{"compound": "Gd2TiO5", "space_group": "Pnma", "method": "HSE06", "computed minimum direct band gap [eV]": 5.32, "ρ [g/cm^3]": 6.61, "energy relative to competing phases [meV/atom]": -42}
{"compound": "monoclinic Cu₂CdGeO₄", "space_group": "P2/c, #13", "method": "HSE06", "computed minimum direct band gap [eV]": 1.80, "computed band gap including spin-orbit coupling [eV]": 1.59}
{"compound": "trigonal Ti₅Mo₂Zn₂C₆", "space_group": "P3̄m1, #164", "method": "r2SCAN", "ΔHf [eV per atom]": -0.67}
{"compound": "Mg5Sn3Si2P10", "space_group": "I-4", "method": "r2SCAN+rVV10", "ΔHf [eV per atom]": -0.45}
{"compound": "W2Tc2O13", "space_group": "P-1", "method": "r2SCAN+rVV10", "atomic volume [Å3/atom]": 12.4}
{"compound": "monoclinic Rh₂Ti₃Se₇S", "space_group": "Cm, #8", "method": "r2SCAN", "ρ [g/cm^3]": 5.81, "energy relative to competing phases [meV/atom]": 16, "cohesive energy per atom [eV per atom]": 4.56}
{"compound": "CuZnF5", "space_group": "P21/c", "method": "r2SCAN+U", "largest atomic magnetic moment [μB]": 1.21, "magnetisation μ0M [T]": 0.00, "energetic preference for ferromagnetism over the lowest-lying alternative ordering [meV per magnetic atom]": -57}
{"compound": "CuSc5S8", "space_group": "F-43m", "method": "r2SCAN", "r2SCAN electronic dielectric constant": 7.31}
{"compound": "orthorhombic Li₂VF₆", "space_group": "Pnma, #62", "system": "(110) facet", "method": "r2SCAN+rVV10", "IE (semilocal DFT) [eV]": 7.27, "semi-local DFT electron affinity (EA) [eV]": 6.38}
{"compound": "trigonal TaMoC", "space_group": "P31m, #157", "system": "single copper impurity atom", "method": "r2SCAN", "dissolution energy of copper [eV]": 1.40, "copper solution energy E_sol at saturation [eV]": 1.40, "Cu-induced volume change per dopant atom [Å³]": -3.1, "ΔH_sol(saturation) − ΔH_sol(elemental reference) [eV]": 0.00}
{"compound": "tetragonal ZnBe(CN₂)₂", "space_group": "I4̄2d, #122", "system": "(102) facet", "method": "r2SCAN", "γ_surf [J m⁻²]": 0.67}
{"compound": "γ-CuI", "space_group": "F4̄3m, #216", "method": "HSE06+D3", "ΔHf [eV per atom]": -0.27, "measured": "formation enthalpy = -67.8 kJ/mol, or -0.351 eV/atom (298.15 K)"}
{"compound": "BaAgAl3", "space_group": "I4mm", "method": "r2SCAN", "ΔHf [eV per atom]": -0.27}
{"compound": "trigonal Ni₅Pt₃", "space_group": "P3m1, #156", "method": "PBEsol", "shear modulus μ [GPa]": 101, "elastic modulus (E) [GPa]": 266}
{"compound": "NaCo4GeO10", "space_group": "C2/m", "method": "r2SCAN", "bulk modulus [GPa]": 62}
{"compound": "hexagonal PrCuO₂", "space_group": "P6₃/mmc, #194", "method": "r2SCAN", "average surface energy γ_avg of the Wulff particle [J m⁻²]": 0.86, "Wulff area ratio A_{hkl}/A_total for the dominant form [%]": 53, "Wulff shape flatness": 1, "particle elongation (Gibbs–Wulff construction)": 1.69, "sphericity of the equilibrium crystal shape": 0.90, "ΔEf (5 nm particle) [eV per atom]": -2.269}
{"compound": "triclinic Li₂Mg₂₇Zn₈Hf₂O₄₀", "space_group": "P1, #1", "system": "O vacancy (V_O)", "method": "the study of a defect in DD-RSH-CAM (with r2SCAN's lattice and size correction)", "deepest defect level from the nearest band edge (DD-RSH-CAM) [eV]": 1.04}
{"compound": "monoclinic Ba₂AuO₃", "space_group": "C2/m, #12", "method": "r2SCAN+rVV10", "ΔHf [eV per atom]": -2.13}
{"compound": "monoclinic La₂IrO₆", "space_group": "P2₁/c, #14", "system": "(101̄) facet", "method": "r2SCAN", "γ_surf [J m⁻²]": 0.88}
{"compound": "tetragonal Y₅Ni₂Bi", "space_group": "I4/mcm, #140", "system": "(001) facet, spin-restricted", "method": "r2SCAN", "γ_surf [J m⁻²]": 0.80}
{"compound": "rhombohedral Ni₂Cu₂Zn₃Ge", "space_group": "R3̄m, #166", "system": "(011̄8) facet", "method": "r2SCAN", "remark": "on (01−18), next to Ni", "r2SCAN H₂* dissociation barrier [eV]": 0.19, "energy of the H₂ dissociation transition state with the r2SCAN functional [eV]": 0.03}
{"compound": "HfNb3Ge4Sb3Te", "space_group": "P4mm", "method": "r2SCAN", "atomic volume [Å3/atom]": 19.7}
{"compound": "α-NaFeO2-type KBiSe₂", "method": "r2SCAN+rVV10", "net spin moment [Bohr magnetons per atom]": 0.00}
{"compound": "cubic CsSiAsTe", "space_group": "P4̄3m, #215", "method": "r2SCAN", "atomic volume [Å3/atom]": 51.5}